First-principles data

rVV10 gives rhombohedral germanium selenide (R3̄m) (+1.2% shear strain between [1-100] and [11-20]) a strain energy of 0.381 meV/atom and a shearing stress (τ) of 0.404 GPa.
WC predicts that Rb2PbCd2Se4 (C2/m) (+3% uniaxial strain along [010], other dimensions held) has a strain energy of 4.623 meV/atom and a σ (uniaxial, tension positive) of 1.600 GPa.
r2SCAN meta-GGA gives orthorhombic Ga₅P₄Sb (Imm2) (+1% biaxial strain in the (100) plane) a strain energy of 2.409 meV/atom and an average in-plane stress (tensile positive) of 1.741 GPa.
DFT (PBEsol) gives tetragonal magnesium selenide (P4₂/mnm) (+0.8% biaxial strain in the (100) plane) a strain energy of 0.192 meV/atom and an average in-plane stress (tensile positive) of 0.176 GPa.
DFT (PBEsol) gives TiSiC2 (R3m) (-1% uniaxial strain along [0001]) a strain energy of 1.250 meV/atom and a σ (uniaxial, tension positive) of -3.278 GPa.
DFT (PBEsol) predicts that triclinic GaAg₂BSSe₃ (P1) (+2% biaxial strain in the (001) plane) has a strain energy of 3.389 meV/atom and an average in-plane stress (tensile positive) of 1.311 GPa.
r2SCAN meta-GGA predicts that trigonal AlGaP₂ (P3m1) (+3% uniaxial strain along [11-20], other dimensions held) has a strain energy of 9.008 meV/atom and a σ (uniaxial, tension positive) of 4.691 GPa.
rVV10 predicts that monoclinic GaInSe₂Te (Cm) (-1.5% biaxial strain in the (001) plane) has a strain energy of 3.807 meV/atom and an average in-plane stress (tensile positive) of -1.433 GPa.
PET-OMat-S (machine-learned potential) gives HfAuGa (F-43m) (+2% biaxial strain in the (001) plane) a strain energy of 7.675 meV/atom and an average in-plane stress (tensile positive) of 2.989 GPa.
PBEsol+D3 gives LiLa2CuO2S2 (P-4m2) (+1.6% biaxial strain in the (100) plane, other dimensions held) a strain energy of 4.925 meV/atom and an average in-plane stress (tensile positive) of 2.965 GPa.
Tersoff (force field) gives GeSi2 (Imma) (+1% uniaxial strain along [010], other dimensions held) a strain energy of 1.098 meV/atom and a σ (uniaxial, tension positive) of 1.688 GPa.
DFT (PBEsol) predicts that monoclinic ZrBaAsPO₈ (Cm) (-2.4% biaxial strain in the (001) plane, other dimensions held) has a strain energy of 8.814 meV/atom and an average in-plane stress (tensile positive) of -3.956 GPa.
DFT-LDA predicts that rutile germania (-0.8% uniaxial strain along [001]) has a strain energy of 0.770 meV/atom and a σ (uniaxial, tension positive) of -3.287 GPa.
PET-OMat-S+D3(BJ) (machine-learned potential) predicts that SiP (P-3m1) (+1% biaxial strain in the (0001) plane) has a strain energy of 2.266 meV/atom and an average in-plane stress (tensile positive) of 1.858 GPa.
MACE-MPA-0 (machine-learned potential) predicts that orthorhombic ZnBaTe₂O₇ (Ama2) (-1% biaxial strain in the (001) plane) has a strain energy of 1.522 meV/atom and an average in-plane stress (tensile positive) of -1.653 GPa.
PET-OMAD-S+D3(BJ) (machine-learned potential) predicts that γ-gallium selenide (+3% shear strain between [11-20] and [1-100]) has a strain energy of 2.249 meV/atom and a shearing stress (τ) of 1.067 GPa.
MACE-MPA-0 (machine-learned potential) gives hexagonal Ag₃Ti (P6₃/mmc) (-1% biaxial strain in the (0001) plane) a strain energy of 1.851 meV/atom and an average in-plane stress (tensile positive) of -1.748 GPa.
DFT-LDA gives cubic magnesium telluride (F4̄3m) (+2.4% uniaxial strain along [110], other dimensions held) a strain energy of 2.970 meV/atom and a σ (uniaxial, tension positive) of 1.366 GPa.
SevenNet-0 (machine-learned potential) gives trigonal diniobium carbide (P3̄m1) (+0.8% biaxial strain in the (10-10) plane) a strain energy of 1.809 meV/atom and an average in-plane stress (tensile positive) of 2.462 GPa.
r2SCAN+SOC gives RbTaF3 (Pm-3m) (-2.25% biaxial strain in the (001) plane) (remark: doubtful) a strain energy of 7.468 meV/atom.
DFT (PBEsol) gives 2H-zinc sulphide (+1.5% uniaxial strain along [1-100]) a strain energy of 1.151 meV/atom and a σ (uniaxial, tension positive) of 1.406 GPa.
PET-OMat-S (machine-learned potential) gives cubic AcSCl (F4̄3m) (+0.5% biaxial strain in the (111) plane) a strain energy of 0.301 meV/atom and an average in-plane stress (tensile positive) of 0.329 GPa.
MACE-MPA-0 (machine-learned potential) predicts that Cd3ZnSe3Te (Cm) (+0.75% uniaxial strain along [100]) has a strain energy of 0.232 meV/atom and a σ (uniaxial, tension positive) of 0.331 GPa.
PET-MAD-S 1.6 (machine-learned potential) gives beta-strontium cyanamide (+3.6% shear strain between [11-20] and [0001]) a strain energy of 0.306 meV/atom and a shearing stress (τ) of 0.145 GPa.
r2SCAN meta-GGA predicts that orthorhombic TlAgSe (Pnma) (-2.4% biaxial strain in the (010) plane, other dimensions held) has a strain energy of 8.943 meV/atom and an average in-plane stress (tensile positive) of -2.584 GPa.
DFT-LDA gives monoclinic CdBa₂B₂O₆ (C2/m) (+3% uniaxial strain along [010], other dimensions held) a strain energy of 8.266 meV/atom and a σ (uniaxial, tension positive) of 6.619 GPa.
BEEF-vdW gives monoclinic Ag₂PtNiO₄ (P2/m) (+3% uniaxial strain along [010], other dimensions held) a strain energy of 7.613 meV/atom and a σ (uniaxial, tension positive) of 6.145 GPa.
PET-OMAD-S (machine-learned potential) gives monoclinic ZrSrSi₂O₇ (C2) (+1% biaxial strain in the (001) plane) a strain energy of 1.540 meV/atom and an average in-plane stress (tensile positive) of 1.914 GPa.
r2SCAN meta-GGA gives stannite-type SnCdCu₂Te₄ (+1.5% uniaxial strain along [100]) a strain energy of 0.759 meV/atom and a σ (uniaxial, tension positive) of 0.544 GPa.
DFT (PBEsol) predicts that hexagonal InGaO3 (P63/mmc) (+1.6% biaxial strain in the (11-20) plane, other dimensions held) has a strain energy of 6.801 meV/atom and an average in-plane stress (tensile positive) of 6.113 GPa.
PET-OMat-S (machine-learned potential) gives cubic GaFeMn₂ (F4̄3m) (-3% biaxial strain in the (001) plane) a strain energy of 9.682 meV/atom and an average in-plane stress (tensile positive) of -3.346 GPa.
PET-MAD-S 1.6 (machine-learned potential) gives orthorhombic Bi₂GeO₅ (Cmc2₁) (+3% biaxial strain in the (001) plane) a strain energy of 12.79 meV/atom and an average in-plane stress (tensile positive) of 4.329 GPa.